DFT results

Al1 As3 B1 Ga1 (space group P3m1) by PBE -> elastic tensor component C<sub>33</sub> 182.6 GPa, elastic tensor component C<sub>44</sub> 43.77 GPa, polycrystalline Poisson's ratio ν (Hill average) 0.234, calculated Vickers hardness (empirical relation) 7.329 GPa, isotropic aggregate V<sub>P</sub> 5.557 km/s, polycrystalline transverse sound velocity 3.276 km/s
Rb4MgMn3F12 (space group Im-3m) by r2SCAN -> magnetization M 0.25 μ_B/atom